Calculated properties

Formula & Symmetry & System & Functional & Result \\
\hline
CoTi3Cu4 & P4mm & +3.6% shear strain between [110] and [001] & r2SCAN meta-GGA & reflectivity R(λ = 589 nm) 61.36 %; refractive index at a wavelength of 589 nm 2.670; extinction coefficient at 589 nm 3.764; refractive index at a wavelength of 193 nm 1.029; extinction coefficient at 193 nm 1.934 \\
BaBiO3 & Pm-3m & - & DFT (PBEsol) & reflectivity R(λ = 589 nm) 7.092 %; refractive index at a wavelength of 589 nm 1.697; extinction coefficient at 589 nm 0.180; refractive index at a wavelength of 193 nm 2.297; extinction coefficient at 193 nm 1.377 \\
Ta$_{3}$W$_{2}$Mo$_{3}$ & #47 & - & r2SCAN meta-GGA & reflectivity R(λ = 589 nm) 54.44 %; refractive index at a wavelength of 193 nm 1.343 \\
Ti3Ta5 & P4/mmm & - & r2SCAN-L & reflectivity R(λ = 589 nm) 40.70 %; refractive index at a wavelength of 589 nm 2.289; refractive index at a wavelength of 193 nm 0.915; extinction coefficient at 193 nm 2.509 \\